Calculated properties

Task: estimate the MACE-MPA-0 (machine-learned potential) result for orthorhombic Fe2Pt3PdNi2 (Pmm2, No. 25) (-2.4% uniaxial deformation along [001]).
Answer: mean atomic volume 14 Å³ per atom

Task: estimate the DFT (PBEsol) result for orthorhombic Au3Cu4 (Imm2, No. 44) (biaxial ε∥ = -1%, (001) plane) (remark: doubtful).
Answer: relative change in the (001) interplanar spacing 1.627 %

Task: estimate the MS2 result for monoclinic Cd4TeSeS2 (Cm, No. 8).
Answer: E_f -0.5 eV atom⁻¹

Q: What does DFT (PBEsol) give for tetragonal NaAlTe2 (I4/mcm, No. 140) (remark: doubtful)?
A: The directionally averaged hole effective mass (harmonic mean) is 0.479 m0.